First-principles data

At the PBEsol on r2SCAN geometries level, Cu migration by the vacancy mechanism in NbC [Fm-3m] (on C's site, paired with a vacancy of C) (remark: not checked against measurements; the ideal crystal is unstable in this method; activation energies built on it missed their lab check) shows a migration barrier in all three dimensions of 2.70 eV and a peak energy of the highest impurity–vacancy exchange step, measured from the most strongly bound impurity–vacancy pair of 2.41 eV.
At the r2SCAN-D4//ωB97X-D3(BJ) level, the gas-phase dissociation GeCl3(NiPr2) → GeCl2(NiPr2) + Cl (remark: not checked against measurements) shows a D_0 of 3.63 eV.
At the HSE06 on r2SCAN geometries level, an O atom (bonded to 3 Zn at 1.93 to 1.97 Å) in amorphous In-Zn-O with In:Zn = 1:1 (defect-free, quenched sample 1) (remark: such values missed their lab check; a learned potential made the glass) shows an electric quadrupole coupling constant C_Q of the O-17 nucleus of 4.57 MHz.
At the r2SCAN+rVV10 level, Ba-substituted polar orthorhombic Hf<sub>0.5</sub>Zr<sub>0.5</sub>O<sub>2</sub> with Ba on 6.25% of cation sites and 3.12% of the O sites vacant to compensate it ((001) film at +2% biaxial strain, one quasi-random Hf15Zr15Ba2O62 cell) (remark: not checked against measurements) shows an orientationally averaged static dielectric constant, clamped cell of 26.4, a static dielectric constant normal to the film at fixed strain of 28.3, a mean electronic dielectric constant of 4.81, a static dielectric constant along the long a axis at fixed strain of 23.3, a static relative permittivity ε<sub>r</sub> along the b axis at constant strain of 27.6 and an ε<sub>c</sub> at fixed strain (static, polar axis) of 28.3.
At the ωB97M-V with measured sublimation enthalpies and rev-vdW-DF2's formation energy of the solid level, the reaction Rh(Me-amd)(CO)2(g) + 2 SiH2I2(g) → RhSi(s) + SiI4(g) + CH3CHNCH3(g) + HCN(g) + 2 CO(g) + 5/2 H2(g) (Me-amd: N,N'-dimethylacetamidinate) (remark: this method missed its lab check) shows a ΔH<sub>rxn</sub>(298 K) of -0.28 eV.
At the HSE06 on r2SCAN geometries level, an O atom (neighbours Ga at 1.90 Å (which has 3 O), Ga at 1.91 Å (5 O), Ga at 1.97 Å (5 O); 3.41 Å from the defect) at an O vacancy (charge +1; the missing O was bonded to 3 Ga; nearest metals Ga at 1.9 Å, Ga at 2.1 Å, Ga at 2.4 Å, Ga at 2.4 Å and Ga at 3.2 Å) in amorphous Ga-Zn-O with Ga:Zn = 5:1 (remark: a learned potential made the glass; this form is never the stable one in HSE06) shows an integrated s spin density within the atom's PAW sphere of 0.007 electrons and a p-orbital spin population in the atom's PAW sphere of 0.059 electrons.
At the transition-state theory on optB88-vdW//r2SCAN+rVV10 level, the reaction WF6 → WF5* + F* at a full inhibitor layer of acetic acid (bound by AcOH + OH* → C2H3O2* + H2O; 3.4 per nm²), less one molecule per cell, on amorphous SiO<sub>2</sub> surface with an OH density of 4.1 nm⁻² (1.45 nm² cell, gas at 10 Pa) (remark: not checked against measurements; one patch of a glass that a learned potential made; the product can fall back, so it assumes a further step that takes 1 s; the slab has a lower form; with estimated vibrations) shows a common logarithm of the net per-site reaction rate in s⁻¹ at 250 °C, competition from other reactions ignored of -12.4, a common logarithm of the net per-site reaction rate in s⁻¹ at 400 °C, competition from other reactions ignored of -12.8 and a common logarithm of the net per-site reaction rate in s⁻¹ at 550 °C, competition from other reactions ignored of -13.1.
According to RPBE//r2SCAN+rVV10, the removal of one surface atom as Ni(g) on initially bare Ni(110), after adsorbing 23.6 H per nm² (0.68 nm² cell) (remark: not checked against measurements; an upper bound; its electronic state is in doubt) has a ΔE<sub>rem</sub> (minimum over sites found, any ligands supplied by the surface) of 4.44 eV.
According to r²SCAN, an O atom (bonded to 4 In at 2.10 to 2.38 Å) in amorphous indium gallium zinc oxide with an atomic ratio of In:Ga:Zn = 2:1:1 (defect-free, quenched sample 1) (remark: such values missed their lab check; a learned potential made the glass; the sign means little, as η is near 1) has an electric quadrupole coupling constant C_Q of the O-17 nucleus of -1.46 MHz and an asymmetry η<sub>Q</sub> of the quadrupole coupling tensor of 0.95.
At the r²SCAN level, interstitial H near Si<sub>3</sub>N<sub>4</sub> on polar GaN faces (5.4 Å into the GaN from interface 2, the N face, (000-1), of GaN against Si3N4, bonded to 1 Ga + 1 N at charge +1, bonded to 3 Ga at charge -1) (remark: one site in one model; the same calculation in HSE06 missed its lab check) shows an ε(+1/-1) − E<sub>VBM</sub>, GaN of 2.13 eV.
According to PBE0-D3(BJ)//ωB97X-D3(BJ), the gas-phase dissociative electron attachment e⁻ + RhCp(C2H4) → Rh(C2H4) + Cp⁻ (remark: not checked against measurements) has a thermodynamic threshold energy at 0 K of 1.40 eV.
At the rev-vdW-DF2 level, atomic H adsorbed on Ir(111), with a quarter layer of O in fcc hollows (2×2) (coverage 0.98 per nm²) shows a closest bonding distance of adsorbate H to surface Ir of 1.60 Å.